1. Ga₇N₃As₄ (space group R3, No. 146): DFT (PBEsol) hole mass (harmonic mean over directions) 0.765 m_e
2. BaSnZnSb2 (space group Cc): r2SCAN meta-GGA lattice constant a 4.751 Å, lattice constant b 17.87 Å, lattice constant c 7.489 Å
3. NbWIr₃Co₃ (space group Amm2, No. 38), Cu at the Ir position (CuIr) (site 1 of 2), sublattice concentration 1/12: HSE06 hybrid DFT density of states within about 0.4 eV of the Fermi level 0.350 states/eV per atom, spin polarisation near the Fermi level 18.35 %, net spin moment of the cell 16.71 μB, largest spin moment on one atom 2.039 μB
4. L12 Ni3Fe (space group Pm-3m), Pd substituting for Ni, 1 in 24: DFT (PBEsol) substitution energy 0.27 eV
5. PdRh₂Se₄ (space group I4₁/amd, No. 141), neutral vacant Pd site (VPd), 28-site supercell, all Δμ = 0 relative to the elemental phases: PET-OMat-S (machine-learned potential) defect formation energy 0.88 eV
6. LaMnGe (space group P4/nmm, No. 129), Ga at the Ge position (GaGe), sublattice concentration 1/8: DFT (PBEsol) (remark: doubtful: it relaxed to a cell whose proportions differ from the given one's by over 8%) density of states within about 0.4 eV of the Fermi level 0.944 states/eV per atom, spin polarisation near the Fermi level -43.09 %, net spin moment of the cell 15.15 μB, largest spin moment on one atom 2.091 μB
7. RhPdCu₆ (space group P4/mmm, No. 123), neutral vacant Cu site (VCu) (next to 8 Cu and 4 Rh), simulation box of 32 atoms: r2SCAN meta-GGA mean outward shift of the defect site's first shell of neighbours -0.026 Å, largest shift of a host atom 0.061 Å
8. YSc₇N₈ (space group Fm3̄m, No. 225), neutral Y-on-Sc antisite defect (YSc) (site 1 of 2), 32-site supercell, all Δμ = 0 relative to the elemental phases: HSE06 hybrid DFT defect formation energy 0.92 eV